Calculated properties

[r²SCAN] Ag₂GeTeO₆ [R3]: ⟨ħω_LO⟩ = 48 meV
[r2SCAN with spin–orbit coupling] BaS₃ [P4̄2₁m]: Seebeck coefficient along a at zero doping and T = 900 K = -500 μV/K, Seebeck coefficient along c at zero doping and T = 900 K = -313 μV/K
[HSE06 with spin–orbit coupling] PbO₂ [Pnma], electrons: thermoelectric power (TEP) at 600 K with doping of 1e+18 per cubic centimetre = -296 μV/K, thermoelectric power (TEP) at 600 K with doping of 1e+19 per cubic centimetre = -147 μV/K, thermoelectric power (TEP) at 600 K with doping of 1e+20 per cubic centimetre = -44 μV/K
[r²SCAN] In₂Ba₃O₆ [I4/mmm]: clamped-ion dielectric permittivity ε(∞) = 4.25, phonon contribution to the static permittivity = 18.0, refraction index = 2.06, optical anisotropy Δn = 0.065, reflectance R (hν < E_g) = 0.120, α_e = 23.7 Å³ per formula unit